Compound  Symmetry  System  Functional  Remark  Result
MgPtIn  F-43m  -  DFT-r2SCAN  -  E_form -0.7 eV per atom
ordered Ge₀.₃Si₀.₇  R3m, no. 160  -  DFT-PBEsol  -  speed of sound (shear waves, polycrystal) 4.211 km/s; elastic Debye temperature θD 504.8 K
MoSc₂N₄  Fddd, no. 70  -  optB88-vdW  -  hole effective mass (harmonic mean over directions) 0.940 mₑ
PtLaAsO₆  P312, no. 149  -  QSGW  -  computed energy band gap 5.4 eV
NbRb₂SeBr₅  I4mm, no. 107  -  DFT-HSE06  -  computed energy band gap 2.1 eV
NbHfF₆  Fm-3m, no. 225  -  DFT-r2SCAN  doubtful: the cells may be in different spin or electronic states, so their differences needn't come from the stated change; without LO-TO splitting  ω_max(Γ) 540 1/cm
Au₃FrS₂  C2/m, no. 12  -  DFT-r2SCAN  -  mean electronic dielectric constant ε∞ 4.942; isotropically averaged refractive index n(λ → ∞) 2.223
Zr₃Mg  P-6m2, no. 187  -  WC  -  near-Fermi-level density of states (DOS, window half-width ≈ 0.2 eV) 0.885 states/eV per atom; mean carrier speed at the Fermi energy 3.342 10⁵ m/s
PdCoTi₄  Cmmm, no. 65  -  DFT (LDA)  doubtful: it includes the strain energy of another functional's geometry  E_form -0.4 eV per atom
Al₂GaTi  I4/mmm, no. 139  -  DFT-HSE06  -  lowest zone-center optical phonon frequency (negative if imaginary) 143.4 1/cm
V₂Nb₃TaC₃  P3m1, no. 156  -  DFT-HSE06  doubtful: it includes the strain energy of another functional's geometry  E_form -0.6 eV per atom
Ga2SeTe2  Imm2  at 2 GPa  DFT-PBEsol  without LO-TO splitting  ω_max(Γ) 266 1/cm
Cd₃MgSeTe₃  Pmm2, no. 25  -  optPBE-vdW  -  average volume per atom 34 Å³ per atom
VZrI₆  P-31m, no. 162  at 4 GPa  PET-OMat-S+D3(BJ) (machine-learned potential)  not the ground state  average volume per atom 30 Å³ per atom
Hf3TiO8  P-43m  -  DFT-r2SCAN  -  cell parameter a 5.048 Å; mass density 9.182 g/cm3; mean nearest-neighbour (NN) spacing 1.994 Å
PbAlMn  Pnma, no. 62  -  HLE16  -  largest local spin magnetic moment μ_spin 4.042 μ_B
PtAu₂Sc₃  P4/mmm, no. 123  -  DFT-r2SCAN  -  c-axis resistivity scaling figure of merit (ρ0λ) 15.99 10⁻¹⁶ Ω m²
NaAsTi₂O₆  C2/m, no. 12  -  MACE-MPA-0 (machine-learned potential)  without LO-TO splitting  ω_max(Γ) 760 1/cm
ZnPbSe₂  I-42d, no. 122  -  DFT-PBEsol  -  hole effective mass (harmonic mean over directions) 1.114 mₑ
IrY₂Si  Amm2, no. 38  +1% uniaxial strain along [001]  AM05  -  near-Fermi-level density of states (DOS, window half-width ≈ 0.2 eV) 0.718 states/eV per atom; mean carrier speed at the Fermi energy 2.979 10⁵ m/s
Al₆ZnCa  P4/mmm, no. 123  -  DFT-HSE06  -  near-Fermi-level density of states (DOS, window half-width ≈ 0.2 eV) 0.223 states/eV per atom
LaRbKCsI₆  R3, no. 146  -  SevenNet-0 (machine-learned potential)  -  elastic Debye temperature θD 57.55 K
AuS₂Br  C222₁, no. 20  -  HSE06+D3  -  computed energy band gap 1.7 eV
Ni3Ag2Bi  P-6m2  -  DFT-HSE06  -  near-Fermi-level density of states (DOS, window half-width ≈ 0.2 eV) 0.482 states/eV per atom